Simulation summary

| formula | space group | case | method | remark | ¹¹B isotropic HFCC [MHz] | A_dip(¹¹B) (A∥ = A_iso + 2A_dip) [MHz] |
|---|---|---|---|---|---|---|
| BN (boron nitride) | F-43m | Vac_B–H_i center, charge 0, spin 1, about C3v symmetry, nucleus: B with 4 N at 1.53 to 1.58 Å, 1.53 Å from the atom with the most spin, mean of 6 alike | HSE06 | in a test radical the isotropic part was over 25% off the all-electron value | -7.18 | 1.40 |
| 4H-silicon carbide | - | B_Si–F_C center, 4H polytype, charge +1, spin 1/2, on the hexagonal site of Si and the quasi-cubic site of C, about C1 symmetry, nucleus: B with 3 C at 1.63 to 1.64 Å, part of the defect, 3.68 Å from the atom with the most spin | HSE06 | this charge is never the stable one; in a test radical the isotropic part was over 25% off the all-electron value | 5.43 | 2.98 |
| HfSiO4 (hafnium silicate) | I4_1/amd | B_Si–Vac_O center, charge 0, spin 1/2, about Cs symmetry, nucleus: B with 3 O at 1.39 Å, part of the defect, 4.13 Å from the atom with the most spin | r2SCAN on HSE06 geometries | in a test radical the isotropic part was over 25% off the all-electron value | -0.51 | 1.18 |